First-principles data

Formula; System; Theory; Remark; Harmonic vibrational frequency [cm-1]
alpha-cristobalite SiO2 (101) surface carrying 4.9 × 10¹⁴ single silanols/cm²; "band of the O-H stretch of hydrogen-bonded OH bonded to Si (the higher in wavenumber of 2 such; one mode per cell) at the reacting site after the step Hf-O-H* + InMe3 → Hf-O-InMe2* + CH4 (earlier: HfCl4 binds at O-H and loses Cl as HCl, then H2O replaces the grafted group's Cl with OH, releasing HCl (three times)), lateral cell size 1.6 nm²"; rev-vdW-DF2; "such values missed their lab check in r2SCAN+rVV10; the product may have lower forms"; 3282